{"compound": "Ba₂Cu₄BiSb₃", "space_group": "P4̄m2", "method": "r2SCAN", "quadrupole coupling size (Bi) [MHz]": 753, "highest NQR line (Bi) [MHz]": 125}
{"compound": "CaMnAl₉", "space_group": "P6₃/mmc", "method": "r2SCAN", "quadrupole coupling size (Mn) [MHz]": 21.8, "highest NQR line (Mn) [MHz]": 6.55}
{"compound": "BaPt₂Ge", "space_group": "Pmmn", "method": "r2SCAN", "quadrupole coupling size (Ge) [MHz]": 22.8, "highest NQR line (Ge) [MHz]": 3.79}
{"compound": "Na2Mn2(C2O4)(SO3)2·2H2O", "space_group": "C2/c", "method": "r²SCAN+U+rVV10", "quadrupole coupling size (Mn) [MHz]": 17.3, "highest NQR line (Mn) [MHz]": 5.08, "field gradient Vzz (C) [×10²¹ V/m²]": 3.73, "field gradient's asymmetry (C)": 0.28, "field gradient Vzz (S) [×10²¹ V/m²]": -21.3, "field gradient's asymmetry (S)": 0.07}
{"compound": "Zr₄BN₂", "space_group": "Cmcm", "method": "r2SCAN", "quadrupole coupling size (N) [MHz]": 0.390, "highest NQR line (N) [MHz]": 0.320}
{"compound": "NdMoReO₈", "space_group": "P2₁/c", "method": "r2SCAN", "quadrupole coupling size (Re) [MHz]": 99.2, "highest NQR line (Re) [MHz]": 29.0}
{"compound": "MgTa₂Ru₃", "space_group": "P4/mmm", "method": "r2SCAN", "quadrupole coupling size (Ta) [MHz]": 633, "highest NQR line (Ta) [MHz]": 136}
{"compound": "Ti8AlBi2", "space_group": "C2/m", "method": "r2SCAN", "quadrupole coupling size (Bi) [MHz]": 169, "highest NQR line (Bi) [MHz]": 28.1}
{"compound": "TaMoGaC", "space_group": "P-3m1", "method": "r2SCAN", "quadrupole coupling size (Mo) [MHz]": 0.161, "highest NQR line (Mo) [MHz]": 0.048, "field gradient Vzz (Ga) [×10²¹ V/m²]": -12.4, "field gradient's asymmetry (Ga)": 0.00, "quadrupole coupling size (Ga) [MHz]": 51.4, "highest NQR line (Ga) [MHz]": 25.7}
{"compound": "CaNiP2", "space_group": "I-4m2", "method": "r2SCAN", "quadrupole coupling size (Ni) [MHz]": 2.69, "highest NQR line (Ni) [MHz]": 1.34, "field gradient Vzz (P) [×10²¹ V/m²]": 5.61, "field gradient's asymmetry (P)": 0.06}
{"compound": "Zr4CoCuAs2", "space_group": "Pm", "method": "r2SCAN", "quadrupole coupling size (Cu) [MHz]": 17.6, "highest NQR line (Cu) [MHz]": 9.99}
{"compound": "RbCuPtSe₃", "space_group": "P2₁/m", "method": "r²SCAN+rVV10", "quadrupole coupling size (Cu) [MHz]": 9.71, "highest NQR line (Cu) [MHz]": 5.38}